CsRbH2Se2 (P1, no. 1) by AFQMC → cohesive energy (E_coh) 2.765 eV per atom
NaGeO6I (P312, no. 149), biaxial ε_∥ = -2%, (0001) plane by r2SCAN → mean atomic volume 12.1 Å3/atom
TiCrNiAl (F-43m, no. 216), uniaxial [001] strain of +2.4% by MACE-MPA-0 (machine-learned potential) → mean atomic volume 13.5 Å3/atom
TaReS3Te (P3m1, no. 156) by HSE06+D3(BJ) → mean atomic volume 19.1 Å3/atom
InGaSSe (Cm), -1.5% biaxial strain in the (001) plane by r2SCAN+D3(BJ) → longest Ga–X distance (X = first-shell neighbor) 2.602 angstrom, out-of-plane strain ε_⊥ for the (001) orientation 3.793 %
AlGa4N3O3 (Pmm2, no. 25) by PBEsol → E_f -1.28 eV per atom
PbAgBi (P63mc, no. 186) by HSE06 → theoretical band gap 0.00 eV
AgBiSTe (R3m, no. 160) by PET-OMat-S (machine-learned potential) → mean atomic volume 26.1 Å3/atom
Y2O2ClI (P4mm), on the lattice of La2O2ClI by HSE12s → theoretical minimum direct band gap 4.595 eV
LaY3Sb2Se2 (Pm, no. 6), biaxial ε_∥ = -1.5%, (100) plane by r2SCAN → longest Sb–X distance (X = first-shell neighbor) 3.135 angstrom, out-of-plane strain ε_⊥ for the (100) orientation 1.527 %
CaMgSbCl (R-3m, no. 166) by rVV10 → bulk elastic modulus 41 GPa
TaAgCu2 (P4/mmm, no. 123) by PBEsol → near-Fermi-level density of states (DOS, window half-width ≈ 0.2 eV) 0.641 states/eV per atom, average v_F 4.959 10⁵ m/s, Voigt–Reuss–Hill shear modulus 46.62 GPa, Young's modulus (Voigt–Reuss–Hill average) 127.6 GPa, elastic tensor component C11 222.9 GPa, elastic tensor component C12 123.5 GPa